Calculated properties

bare Cu(110) slab, surface Cu atom (bonded to 7 Cu; level with the surface's top heavy atom; one of 12 alike); r2SCAN+rVV10; length of the shortest copper–copper bond 2.45 Å; maximum Cu–Cu bond length 2.52 Å
HF-mediated Ge–O bond breaking with H$_{3}$O⁺ participation in the oxidized-SiGe model compound Ge(OH)$_{2}$F-OSiH$_{3}$ in water, associative mechanism, 3 additional explicit waters, preformed etchant complex at 1 mol/L; r2SCAN-D4/SMD//B3LYP-D4 (remark: this method missed its lab check); Gibbs free energy of the fourth intermediate (adduct) relative to the separated reactants at 25 °C 5.1 kJ/mol; ΔG(INT5, adduct) at 25 °C relative to separated reactants 10.0 kJ/mol; free energy of the sixth transition state (Ge-O bond breaking) relative to the isolated reactants at 25 °C 33.3 kJ/mol; ΔG of the product complex vs. separated reactants (25 °C) 12.3 kJ/mol
amorphous In-Ga-Zn oxide (In:Ga:Zn = 5:1:3), Zn atom (bonded to 4 O; 3.90 Å from the defect) at an O vacancy holding one H (charge +1; as H on metal; the missing O was bonded to 3 In and 1 Zn; nearest metals In at 2.0 Å, In at 2.2 Å, Zn at 2.2 Å, In at 2.7 Å and In at 3.5 Å); r²SCAN (remark: such values missed their lab check; a learned potential made the glass); ⁶⁷Zn NMR quadrupolar coupling parameter C_Q 21.4 MHz; electric field gradient asymmetry parameter 0.13
Si(100)-2×1 surface saturated with H–Si–Si–OH dimers, all oriented the same way within a row, C atom (in C12H33HfN4; bonded to 2 H, N and C; C-N 1.48 Å, C-C 1.51 Å) of reacted Hf(NEtMe)4 (turned into C12H33HfN4 (with H from the slab, on O)), areal coverage of 0.42 per square nanometer; HSE06 ΔSCF on r2SCAN+rVV10 geometries (remark: its lab check passed, but had no case like this; other products may be lower); binding energy E$_{b}$ of the carbon 1s level with respect to the vacuum level of the surface without adsorbates (calibrated to one measured line) 290.67 eV
gas-phase reaction Sc(OEt)3 + H2O → Sc(OH)(OEt)2 + EtOH; PBE0-D3(BJ); magnitude of the imaginary vibrational frequency at the first-order saddle point 888 cm-1; transition-state O-H bond length (bond being broken) 1.202 Å; transition-state Sc-O bond length (bond being broken) 2.081 Å; O···H separation in the TS structure for the nascent bond 1.226 Å; Sc···O separation in the TS structure for the nascent bond 2.116 Å
single-layer Ga$_{2}$S$_{3}$ with an α-In$_{2}$Se$_{3}$-type structure, ε$_{biaxial}$ = -4%, homogeneous +P to −P switching, clamped cell; HSE06 on r2SCAN+rVV10 geometries (remark: not checked against measurements; not at this method's own saddle); switching barrier 123.04 meV per 5-atom cell
adlayer of atomic H on Al-terminated γ-TiAl(110), supercell area of 1.37 nm²; rev-vdW-DF2; work function at a coverage of 6.6 per nm² 3.94 eV; average QTAIM (Bader) charge per adsorbate at 6.6 nm⁻² -0.84 e; work function at a coverage of 8.8 per nm² 3.82 eV; average QTAIM (Bader) charge per adsorbate at 8.8 nm⁻² -0.85 e; work function at a coverage of 11.0 per nm² 4.58 eV; average QTAIM (Bader) charge per adsorbate at 11.0 nm⁻² -0.82 e
splitting of the silicon model compound Si(SiH$_{3}$)F$_{2}$-SiH$_{3}$ at the Si-Si bond by HF in water, no further explicit waters, etchant at 1 mol/L, direct path with no adduct; B3LYP-D4/C-PCM (remark: this method missed its lab check); Gibbs free energy at 25 °C of the upper point relative to the lower point (points taken from the ωB97M-V barrier) 174.7 kJ/mol
cubic gallium monophosphide in F-43m, cubic, under uniaxial tension along [100], all other stress components relaxed; RPBE; true stress at 1% elongation 0.91 GPa; true stress at 2.5% elongation 2.34 GPa; true stress at 5% elongation 4.81 GPa; true stress at 7.5% elongation 7.29 GPa; true stress at 10% elongation 9.75 GPa; true stress at 12.5% elongation 12.1 GPa
reaction NH$_{3}$* + I* → NH$_{2}$* + HI* on the Al/Co-terminated CoAl(110) surface; optB88-vdW//rev-vdW-DF2 (remark: not checked against measurements); reaction energy at infinite separation of the adsorbed species 1.77 eV
bare W(110) versus methylated amorphous SiO$_{2}$ (SiOCH model) with 2.8 Si-CH$_{3}$ per nm² and 1.4 OH per nm², initial uptake of tetrakis(dimethylamido)hafnium after the inhibitor butanal (100 Pa; a layer with a one-molecule gap in each cell wherever it stays), precursor pressure at the surface 10 Pa; transition-state theory on r2SCAN+rVV10 (no better than guessing on published processes) (remark: this method missed its lab check on sticking probabilities; first steps on ideal surfaces, not a film's selectivity; one patch of a glass that a learned potential made; the limits are for a further step that takes 1 s or no time; the slab may have a lower form; this approach missed its lab check on selectivity; uptake on SiOCH may be too high; uptake on W(110) may be too high); lower limit of log10 r$_{uptake}$(W(110)) − log10 r$_{uptake}$(SiOCH) at 150 °C -4.1; lower limit of log10 r$_{uptake}$(W(110)) − log10 r$_{uptake}$(SiOCH) at 250 °C -5.4; lower limit of log10 r$_{uptake}$(W(110)) − log10 r$_{uptake}$(SiOCH) at 350 °C -6.2; upper limit of log10(R_W(110)/R_SiOCH) for uptake at 150 °C -1.2; upper limit of log10(R_W(110)/R_SiOCH) for uptake at 250 °C -3.0; upper limit of log10(R_W(110)/R_SiOCH) for uptake at 350 °C -4.3
a-InGaZnO$_{4}$, Zn atom (bonded to 4 O; 3.68 Å from the defect) at an O vacancy holding two H (charge 0; as two H on metals; the missing O was bonded to 2 Ga and 1 Zn; nearest metals Ga at 1.9 Å, Zn at 2.1 Å, Ga at 2.5 Å, Ga at 3.1 Å and Zn at 3.4 Å); LAK on r2SCAN geometries (remark: such values missed their lab check; a learned potential made the glass); ⁶⁷Zn NMR quadrupolar coupling parameter C_Q -29.6 MHz
the aqueous cleavage of the Si-N bond of Si(NH2)3-NHSiH3 (a cluster model of silicon nitride) by H2O2 (keeping its O-O bond), 3 further explicit waters, etchant at 1 mol/L, associative path; PBE0-D3(BJ)/SMD//B3LYP-D4 (remark: this method missed its lab check; the change with temperature is unreliable; ωB97M-V's Si-N barriers are far below those from measured etch rates); base-10 logarithm of the per-bond Eyring rate in s⁻¹ at 80 °C and an etchant concentration of 1 mol L⁻¹ 3.7
a Si dangling bond (backed by two Ge and one O) near the interface of HfO2/SiO2 on Si0.75Ge0.25(001) strained to Si, 0.4 Å into the Si0.75Ge0.25 from interface 4, the lower (001) face of Si0.75Ge0.25 against SiO2, total charge 0, reaction: among the atoms of Si-H + HCl, a step that breaks Si-H, O-H and Hf-Cl and forms Si-Cl and H-H; HISS (remark: one path at one site in one model; not checked against measurements); energy of the initial state with respect to a lone neutral passivated site and a free HCl molecule -1.59 eV; E(separated products) − E(separated reactants) -0.72 eV
Si2Cl6 adsorbed on hydroxylated rutile SnO2(110), with 4.7 terminal OH and 4.7 bridging OH per nm², coverage 0.78 per nm², reacted: split into SiOCl3 (with O from the surface, unbound), SiCl2 (on O) and Cl (on Sn), 1 Si-Si and 1 Si-Cl bonds opened; RPBE-D3//r2SCAN+rVV10 (remark: not checked against measurements; electrons probably enter the slab's conduction band, so it's sensitive to the cell and method; depends on the slab's thickness; other products may be lower); reactive adsorption energy from the gas (negative if exothermic) -3.27 eV
ScNi in Pm-3m; r²SCAN (remark: not checked against measurements); electron-phonon coupling constant λ 0.269; transport electron-phonon coupling constant λ$_{tr}$ 0.324; logarithmic average phonon frequency ω$_{log}$ 15.2 meV
reaction Ru(CH2CHCH2)2(cod)* + H* → Ru(CH2CHCH2)(cod)* + CH3CHCH2* on Ru(0001), cod: 1,5-cyclooctadiene; rev-vdW-DF2; breaking Ru-C bond distance at the TS 2.65 Å; TS C···H distance (bond formation) 1.40 Å; absolute value of the transition-state imaginary frequency, frozen slab 717 cm-1; net Bader charge of the adsorbate at the transition state -0.04 e; ΔZPE‡ (forward) -0.08 eV
gaseous AuCl3, name: gold trichloride; ωB97M-V without VV10//ωB97X-D3(BJ) (remark: not checked against measurements); static isotropic electronic polarizability α$_{iso}$ 13.0 Å3
InGaZnO$_{4}$ in the R3m structure with 25% Ge occupancy of the In positions (dopant density 3.1×10²¹ cm⁻³), periodically doped crystal, Ga and Zn segregated by layer, neutral dopants, cell held at the pristine r2SCAN size and shape, no spin-orbit interaction; HSE06 on r2SCAN geometries (remark: this method missed its lab check); m*$_{opt}$ ∥ c (undoped host, rigid bands, same n) 1.05 m₀; optical effective mass perpendicular to the c axis (undoped host, rigid bands, same electron concentration) 0.532 m₀
12.5 cat.% Al-doped monoclinic (P21/c) HfO$_{2}$ with charge-compensating vacancies on 3.12% of the oxygen sites and the dopants filling consecutive cation planes perpendicular to the c axis of the polar phase, unstrained Hf$_{28}$Al$_{4}$O$_{62}$ supercell; DFT-LDA (remark: not checked against measurements); ε$_{∞}$ (mean) 4.73
the second transition state in the aqueous oxidation of the Si-Si bond of Si(SiH3)F2-SiH3 (a cluster model of silicon) by ClO⁻, 3 further explicit waters, etchant at 1 mol/L, multistep oxidation; at this point: Si-O forms, Si-Si breaks and O-Cl breaks; B3LYP-D4/C-PCM; distance between the central Si and the leaving Si 2.439 Å; unsigned wavenumber of the imaginary mode 329 cm-1
hydroxylated monoclinic HfO$_{2}$(-111) surface (2.3 terminal OH/nm², 2.3 bridging OH/nm²), Cl atom (bonded to Ta; Cl-Ta 2.32 Å; one of 2 alike) of intact adsorbed TaCl5, areal coverage of 0.76 per square nanometer; r2SCAN ΔSCF on r2SCAN+rVV10 geometries (remark: not checked against measurements; a bond of the surface opens); Cl 2p3/2 BE relative to that of Cl bound to Ta in TaCl$_{5}$ vapor (2.32 Å from the adjacent heavy atom) -1.47 eV; initial-state part of the Cl 2p3/2 shift (relative to Cl bonded to Ta in gaseous TaCl5, 2.32 Å from its heavy neighbour) -0.42 eV; final-state (screening) part of the Cl 2p3/2 shift (relative to Cl bonded to Ta in gaseous TaCl5, 2.32 Å from its heavy neighbour) -1.05 eV
F in place of one Mo atom 2.1 Å below the Mo(110) surface, F relaxes off the site; rev-vdW-DF2 (remark: this method missed its lab check on pure metals; metastable, as the impurity lies over 1 eV lower away from the site); formation energy of substitutional F on the Mo site relative to HF(g) − 1/2 H$_{2}$(g) and Mo(s) 3.62 eV; segregation energy relative to the equivalent site 4.4 Å below the surface (negative if this site is favored) -0.04 eV
Rh in Fm-3m, Bi on Rh's site at the top of the slip by 1/6[11-2] on (111); r²SCAN; net atomic charge of Bi from Bader analysis, site nearest the fault plane 0.66 e; distance between bismuth and its closest atom, for Bi on the site nearest the fault plane 2.708 Å; Q$_{Bader}$(Bi), far from the fault 0.68 e; shortest bond length of Bi in the bulk-like region away from the fault 2.749 Å; relaxation volume far from the fault 8.8 Å3